Q: What does r2SCAN+rVV10 give for a surface F atom (bonded to Al, and to In of the adsorbate; 0.1 Å below the adsorbate-free surface's top heavy atom; one of 2 alike) beside reacted InMe3 (split into C2H6In (on Al and F) and CH3 (on Al)) on AlN(0001) slab with three F adatoms per four first-layer Al atoms (adsorbed at a surface density of 1.00 × 10¹⁴ per cm²) (remark: the slab has an unscreened polarization field; other products may be lower)?
A: The bond length F-Al is 1.72 Å and the bond length F-In (to the adsorbate) is 2.22 Å.